DFT results

amorphous InGaZnO4, Ga atom (bonded to 4 O; to 5 O without the defect; 2.19 Å from the defect) at an O vacancy (charge +2; the missing O was bonded to 2 In, 1 Ga and 1 Zn; nearest metals Ga at 2.2 Å, Zn at 2.4 Å, In at 2.4 Å, In at 3.0 Å and Zn at 3.4 Å); HSE06 on r2SCAN geometries (remark: such values missed their lab check; a learned potential made the glass); ⁷¹Ga C_Q: 27.0 MHz